First-principles data

formula; system; method; remark; elastic constant C44 [GPa]; elastic constant C55 [GPa]; elastic constant C66 [GPa]
polar orthorhombic (Pca21) HfO2 with Ce on 12.5% of the cation sites; (001) film at -2% biaxial strain, one quasi-random Hf28Ce4O64 cell, single domain, axis 1 the long one and 3 along the polarization as counted from fluorite; r²SCAN+rVV10; not checked against measurements; 96; 97; 141
polar orthorhombic (Pca21) ZrO2 with Y on 6.25% of the cation sites and H on 3.12% of the anion sites; stress-free, one quasi-random Zr30Y2O62H2 cell, single domain, axis 1 the long one and 3 along the polarization as counted from fluorite; r²SCAN+rVV10; not checked against measurements; 84; 83; 117
polar orthorhombic (Pca21) Hf0.5Zr0.5O2 with Eu on 12.5% of the cation sites and compensating vacancies on 3.12% of the O sites; stress-free, one quasi-random Hf14Zr14Eu4O62 cell, single domain, axis 1 the long one and 3 along the polarization as counted from fluorite; HSE06; not checked against measurements; 76; 56; 96
ferroelectric orthorhombic Hf0.5Zr0.5O2 (space group Pca21) with 1.56% of the anion sites occupied by Se; stress-free, one Hf16Zr16O63Se SQS, monodomain, 1 = long axis, 3 = polarization direction with fluorite as the nonpolar reference; r²SCAN+rVV10; not checked against measurements; 88; 91; 121